Computed values

Task: estimate the ωB97M(2)//PBE0-D3(BJ) result for the gas-phase reaction [GeI2]2 → 2 GeI2 (remark: not checked against measurements).
Answer: ΔH_diss at 298 K 89.8 kJ/mol

Q: What does RPBE on r2SCAN+rVV10 geometries give for one Mn atom on an ideal, vacancy-free GaSe ML membrane (freestanding) (remark: not checked against measurements)?
A: The out-of-plane migration barrier through the layer, starting at the deepest site is 1.33 eV.

Q: What does r2SCAN-D4//PBE0-D3(BJ) give for the gas-phase reaction YCp2(NiPr2) → YCp2 + NiPr2 (remark: not checked against measurements)?
A: The DH_298 (bond dissociation enthalpy) is 331.0 kJ/mol.

Q: What does RPBE//rev-vdW-DF2 give for NH2* on Si-terminated t-MoSi2(112) (remark: the same calculation in rev-vdW-DF2 missed its lab check)?
A: The energy of formation from NH3(g) and H2(g) is -0.70 eV.